DFT results

An In atom (bonded to 5 O; 3.61 Å from the defect) at an O vacancy holding one H (charge -1; as H on metal; the missing O was bonded to 2 Ga and 2 Zn; nearest metals Zn at 1.3 Å, Zn at 1.6 Å, Ga at 2.3 Å, In at 2.8 Å and Ga at 3.2 Å) in amorphous InGaZnO4 (cooled at 3 K/ps) was studied in r²SCAN (remark: not checked against measurements; a learned potential made the glass; it may ionize in a larger cell; metals trap two of the electrons, and in HSE06 such forms are almost never as stable as charge +1; without the cell's charged background, about 0.2 eV higher per unit of positive charge; with the core hole its sign may differ), where its initial-state In 1s core-level binding energy shift relative to the In average in the defect-free film equals 0.26 eV and its change in the atom's initial-state In 1s binding energy on introducing the defect equals -0.02 eV.